According to HSE, the Mo-Al pair (MoIn–AlIn) in c-In2O3 (charge +2, spin 1/2, on the In site with 6 O at a mean 2.18 Å and the In site with 6 O at a mean 2.19 Å, about C1 symmetry, nucleus: In with 6 O at 2.11 to 2.28 Å, 3.38 Å from the atom with the most spin) has a C_Q(¹¹⁵In) of 140 MHz, an asymmetry of the EFG tensor of 0.67, a spin-up minus spin-down electron count in the atom's Voronoi cell of 0.011 electrons, a local s-channel spin population (PAW-sphere projection) of 0.008 electrons, a p-projected spin magnetization within the atom's PAW sphere of 0.005 electrons and a d-projected spin magnetization within the atom's PAW sphere of 0.001 electrons.
According to DD-PBE0 on HSE06 geometries, substitutional Co on the Ga site (CoGa) in InGaZnO4 (space group P2/m, No. 10) (Ga and Zn ordered in rows, charge -1, spin 3/2, about Cs symmetry, nucleus: In with 6 O at 2.15 to 2.22 Å, 3.6 Å from the atom with the most spin, mean of 2 alike) has a C_Q(¹¹⁵In) of 159 MHz and a spin-up minus spin-down electron count in the atom's Voronoi cell of 0.001 electrons.